Calculated properties

| Crystal | Space group | Theory | Result |
|---|---|---|---|
| cubic Rb$_{2}$MgCdF$_{6}$ | Fm$\bar{3}$m | hybrid DFT (HSE06) | calculated smallest valence-to-conduction band separation at the same k-point 7.38 eV; calculated E$_{gap}$ with SO coupling 7.37 eV |
| monoclinic Rb$_{3}$TlO$_{3}$ | P2$_{1}$/c | DFT (r2SCAN) | B$_{0}$ 34 GPa |